1. lanthanum yttrium aluminum oxide LaYAl₂O₆ (I4̄2m), -3.6% equibiaxial strain in (001): HSE06@PBE calculated smallest valence-to-conduction band gap at the same k-point 5.040 eV
2. cubic perovskite CsGeBr₃, at 0.5 GPa: DFT-PBEsol calculated smallest valence-to-conduction band gap at the same k-point 0.589 eV